Computed values

YCsO2 (P63/mmc)
functional: DFT (r2SCAN)
cell volume per atom: 20.7 Å³/atom

ordered In0.5Ga0.5As (P3m1, no. 156), constrained to the InGaSb2 lattice
functional: DFT (r2SCAN)
average nearest-neighbor distance: 2.699 Å
mean bond length between the As site and its 4 nearest neighbours: 2.751 Å

LaZnAl2Si (I4mm, no. 107)
functional: r2SCAN-L
density of states within about 0.2 eV of the Fermi energy: 0.492 states/eV per atom

FeAlSi (C2/m, no. 12)
functional: DFT-PBEsol
cell volume per atom: 13.5 Å³/atom

CdGa2GeAs4 (I-42m)
functional: PET-OMat-S+D3(BJ) (machine-learned potential)
G_VRH: 29.97 GPa
VRH-averaged elastic modulus E: 77.22 GPa
C11: 89.20 GPa
C12: 47.80 GPa
C13: 47.67 GPa
C33: 82.81 GPa

ordered Sr1.5Ca2.5NiS6 (R32, no. 155)
functional: DFT-PBEsol
calculated VBM–CBM gap: 0.32 eV

MnNi2 (P21/m, no. 11), +3% [100] uniaxial strain
functional: DFT-PBEsol
density of states within about 0.4 eV of the Fermi energy: 1.273 states/eV per atom
largest on-site spin moment: 2.822 μ_B
energy relative to the unstrained structure: 6.038 meV atom⁻¹
uniaxial normal stress (compression negative): 5.795 GPa

Ni3Ga (I4/mmm, no. 139)
functional: DFT (LDA)
remark: doubtful: it includes the strain energy of another functional's geometry
heat of formation: -0.32 eV per atom

C10H4Br2N4S4 (P21/c, no. 14), 3 GPa
functional: DFT (LDA)
orientationally averaged effective hole mass (harmonic average): 1.028 m₀

Pb4Zn3Se7 (R3m, no. 160)
functional: DFT-PBEsol
density of states within about 0.4 eV of the Fermi energy: 0.093 states/eV per atom

W2Co3PtNi2 (Pmm2, no. 25), -1.5% [001] uniaxial strain
functional: DFT (r2SCAN)
cell volume per atom: 12.1 Å³/atom

ordered Hf0.75Zr0.25S2 (R-3m, no. 166)
functional: HSE06+D3
cell volume per atom: 23.3 Å³/atom

MgC2 (P42/mnm, no. 136), ε_biax = +0.75% in the (110) plane
functional: hybrid DFT (HSE06)
effective mass of electrons: 0.42 m₀

Mn3N (P6322, no. 182), ε_biax = -1.6% in the (10-10) plane
functional: DFT (r2SCAN)
unit-cell edge length c: 4.448 Å
ρ: 6.568 g cm⁻³
average nearest-neighbor distance: 1.946 Å
minimum first-shell distance around N: 1.942 Å
maximum first-shell bond length around nitrogen: 1.959 Å
(10-10) out-of-plane strain: 1.121 %

CTe2 (P42/mnm), at 2 GPa
functional: r2SCAN+rVV10
ρ: 4.830 g cm⁻³
average nearest-neighbor distance: 1.904 Å
mean first-shell distance at the Te site: 1.904 Å

RhCd3Cu4 (I4/mmm)
functional: MACE-MPA-0 (machine-learned potential)
G_VRH: 33.74 GPa
VRH-averaged elastic modulus E: 91.49 GPa
C11: 144.4 GPa
C12: 69.97 GPa
C13: 100.8 GPa
C33: 121.6 GPa

HfSn4Se7Te3 (P3m1, no. 156)
functional: r2SCAN+rVV10
cell volume per atom: 28.1 Å³/atom

Tl2YBiS4 (P-1, no. 2)
functional: DFT (r2SCAN)
density of states within about 0.4 eV of the Fermi energy: 0.281 states/eV per atom

La2Pd2O7 (Fd-3m, no. 227)
functional: DFT-PBEsol
orientationally averaged effective hole mass (harmonic average): 1.672 m₀
G_VRH: 74.14 GPa
VRH-averaged elastic modulus E: 195.5 GPa
C11: 255.9 GPa
C12: 140.7 GPa

VCo2Ga (Pm-3m, no. 221)
functional: PET-OMat-S (machine-learned potential)
G_VRH: 89.07 GPa
VRH-averaged elastic modulus E: 228.1 GPa
maximum zone-centre vibrational frequency of the computational cell: 322.3 cm-1
energy relative to the ordered Fm-3m structure: 54.89 meV atom⁻¹
Poisson's ratio (Hill): 0.281
polycrystalline longitudinal elastic wave velocity vl: 5.979 km s⁻¹

PtNi2Pb4 (R-3m, no. 166)
functional: SevenNet-l3i5 (machine-learned potential)
B0: 76 GPa

Li4CdN2 (C2/m, no. 12)
functional: MACE-MPA-0 (machine-learned potential)
C44: 26.34 GPa
Poisson's ratio (Hill): 0.251
polycrystalline longitudinal elastic wave velocity vl: 5.653 km s⁻¹
S-wave velocity of the polycrystalline material: 3.260 km s⁻¹
θD from elastic constants: 479.1 K

ZrB12 (Fm-3m)
functional: HISS
lowest optical phonon frequency at Γ (imaginary shown as negative): 195.5 cm-1

B2 WMo (Pm-3m), -1% biaxial strain in the (001) plane
functional: EAM (force field)
cell volume per atom: 15.7 Å³/atom

SiBr3 (R-3, no. 148)
functional: rev-vdW-DF2
C13: 2.25 GPa
C33: 20.09 GPa
C44: 2.71 GPa
Poisson's ratio (Hill): 0.254

InGaAlP3 (P3m1, no. 156), constrained to the InGaAlAs3 lattice
functional: PBE0
calculated VBM–CBM gap: 1.98 eV

C5H5NO3S (P21/c, no. 14), 6 GPa
functional: r2SCAN+D3(BJ)
effective mass of electrons: 1.60 m₀

Pd5Cu (P-62m, no. 189)
functional: HSEsol
cell volume per atom: 14.1 Å³/atom

CsHBr2 (I4/mcm, no. 140), sheared by +2.25% between the [110] and [001] axes
functional: DFT (LDA)
orientationally averaged effective hole mass (harmonic average): 0.906 m₀
energy relative to the unstrained structure: 0.296 meV atom⁻¹
τ: 0.138 GPa

MgGaSiN3 (Cc, no. 9)
functional: DFT-PBEsol
optical transition energy (median): 8.246 eV

WS2, sheet, +0.5% biaxial strain in its plane
functional: DFT (r2SCAN)
average nearest-neighbor distance: 2.414 Å
distance between the outermost atomic planes: 3.109 Å
minimum first-shell distance around S: 2.414 Å
maximum first-shell bond length around sulfur: 2.414 Å

CoCuIn (I4mm, no. 107)
functional: optB88-vdW
heat of formation: 0.22 eV per atom